Simulation summary

transition-state theory on r²SCAN+rVV10 (no better than guessing on published processes) gives the initial uptake of isopropoxodimethylaluminium after the inhibitor acetylacetone (enol) (100 Pa; a full layer wherever it stays) on clean Cu(111) compared with amorphous SiO2 with an OH density of 4.1 nm⁻² (p_precursor = 10 Pa) (remark: this method missed its lab check on sticking probabilities; first steps on ideal surfaces, not a film's selectivity; one patch of a glass that a learned potential made; the limits are for a further step that takes 1 s or no time; the reference surface relaxed to a lower form; the slab has a lower form; this approach missed its lab check on selectivity; uptake on Cu(111) is rough; uptake on SiO2 may be too high) a lower limit of log10 of the uptake-rate ratio Cu(111)/SiO2 at 150 °C of -4.6, a lower limit of log10 of the uptake-rate ratio Cu(111)/SiO2 at 250 °C of -5.1, a lower limit of log10 of the uptake-rate ratio Cu(111)/SiO2 at 350 °C of -7.0, an upper limit of log10 of the uptake rate on Cu(111) over that on SiO2 at 150 °C of 0.0, an upper limit of log10 of the uptake rate on Cu(111) over that on SiO2 at 250 °C of 0.0 and an upper limit of log10 of the uptake rate on Cu(111) over that on SiO2 at 350 °C of 0.0.